Simulation summary

Formula & Space group & Method & Remark & Net magnetic moment [μB/atom] \\
\hline
K$_3$Au$_3$Bi$_2$ & R$\bar{3}$m & r2SCAN+rVV10 & - & 0.00 \\
RbPt$_4$P & P3m1 & r2SCAN & - & 0.00 \\
YNi$_2$ & P6/mmm & PBE & - & 0.00 \\
NaV$_2$HSe$_2$ & C2/m & r2SCAN+rVV10 & - & 0.00 \\
Pb$_2$ZrO$_4$ & I4/mmm & r2SCAN+rVV10 & - & 0.00 \\
Rb$_2$ZnSiTe$_4$ & C2 & r2SCAN & - & 0.00 \\
μ-phase Ta$_7$Ni$_6$ & - & r2SCAN & - & 0.00 \\
NaFe$_5$O$_8$ & Pmna & r2SCAN+U & - & 0.36 \\
Co$_2$VGe & Fm$\bar{3}$m & r2SCAN & - & 0.75 \\
BaBeSbH & P3m1 & PBE & - & 0.00 \\
BaTh(PO4)2 & C2/c & r2SCAN+rVV10 & - & 0.00 \\
LuZr$_2$N$_2$ & P$\bar{3}$m1 & r2SCAN & - & 0.12 \\
Ba$_2$NdBiO$_6$ & C2/m & PBE & 4f moments left out & 0.00 \\
HfSeS & P3m1 & r2SCAN+rVV10 & - & 0.00 \\
BiOsO$_4$ & Cmcm & r2SCAN & - & 0.00 \\
CuAlSnS$_4$ & Cmcm & r2SCAN & - & 0.00 \\
CsOs$_2$P$_2$ & I4/mmm & r2SCAN & - & 0.00 \\
Li$_6$NbPS$_8$ & Pm & r2SCAN & - & 0.00 \\
Os$_3$As$_2$P$_4$ & Pmn2$_1$ & r2SCAN & - & 0.00 \\
CaMnScO4 & C2 & r2SCAN+U+rVV10 & - & 0.00 \\
FeCrO$_3$(PO$_4$) & P2$_1$ & r2SCAN+U & - & 0.00 \\
K$_2$PtBi & Cmcm & r2SCAN & - & 0.10 \\
ScRh$_2$Al & P4/mmm & r2SCAN & - & 0.00 \\
SrCa$_2$Br$_6$ & P321 & r2SCAN+rVV10 & - & 0.00 \\
MnFe$_4$Al$_8$ & I4/mmm & r2SCAN & - & 0.82 \\
YbAs2O4Cl & P21/c & r2SCAN & the magnetic order is undecided & 0.00 \\
RbCrI$_3$ & P6$_3$/mmc & PBE & - & 0.80 \\
Ba$_3$PBr$_3$ & Cmmm & r2SCAN & - & 0.00 \\
LiBa$_2$AlSn$_2$ & P$\bar{4}$m2 & PBE & - & 0.00 \\
Rh12As7 & P-6 & PBE & - & 0.00 \\
CsOsO3F3 & R-3m & r2SCAN+rVV10 & - & 0.00 \\
TaNi & P4/mmm & r2SCAN & - & 0.00 \\